Computed values

Q: What does DFT (r2SCAN) give for FeMoVNb [No. 216]?
A: The μ_Nb is -0.35 Bohr magnetons, the μ_V is -1.23 Bohr magnetons, the μ_Mo is 0.41 Bohr magnetons and the μ_Fe is 2.43 Bohr magnetons.

Q: What does DFT (r2SCAN) give for IrRu₂V [No. 1]?
A: The single-crystal elastic constant C44 is 158 GPa, the single-crystal elastic constant C55 is 152 GPa, the single-crystal elastic constant C66 is 191 GPa, the single-crystal elastic constant C14 is 2.1 GPa, the single-crystal elastic constant C15 is 15.4 GPa and the single-crystal elastic constant C16 is -25.0 GPa.

Q: What does DFT (r2SCAN) give for SrZn5 [Cmcm]?
A: The reflectance trough wavelength is 660 nm and the reflectivity at the bottom of the spectral dip is 55 %.

Q: What does r2SCAN+rVV10 give for AgC₆F₅ [No. 63]?
A: The B0 is 20 GPa.

Q: What does r2SCAN+rVV10 give for MnSiS₄ [No. 12]?
A: The Mn-site Vzz is -0.58 ×10²¹ V/m², the EFG asymmetry parameter η at the Mn site is 0.14, the abs(CQ) for Mn is 4.65 MHz, the highest pure quadrupole resonance frequency of manganese is 1.39 MHz, the Si-site Vzz is -0.31 ×10²¹ V/m² and the EFG asymmetry parameter η at the Si site is 0.61.

Q: What does DFT (r2SCAN) give for Rh₄YLa₆ [No. 1]?
A: The NN La–Rh separation is 2.67 Å and the NN Y–Rh separation is 2.73 Å.

Q: What does DFT (r2SCAN) give for W2MoAl [Ama2]?
A: The modulus of elasticity in shear is 146 GPa, the Young's modulus is 367 GPa, the ν is 0.26, the mass density is 13.3 g/cc, the bulk modulus B is 256 GPa and the universal anisotropy is 0.22.

Q: What does DFT (r2SCAN) give for Ga₄PtCoSc₂ [No. 38]?
A: The atomic volume is 16 Å³ per atom.